DFT results

[r²SCAN] cubic CdTe, (V_Te–H_i) defect complex, charge -1, C2v symmetry (remark: the cell may be too small): ⟨d(H–Cd)⟩ (defect H, 2 neighbors, 64-site cell, 1 k-point) = 1.915 Å, total spin magnetic moment = 0 μB